Computed values

DFT-PBEsol predicts that an adsorbed Cu monomer on I-modified Pt(111) (¼ ML I) (remark: not checked against measurements; the search for paths was incomplete; the added element's arrangement is assumed) has a lowest hopping diffusion barrier of 0.352 eV.